Simulation summary

crystal, symmetry, functional, mean atomic volume [Å³ per atom]
ordered RbI1.5Br1.5, No. 11, r²SCAN+rVV10, 38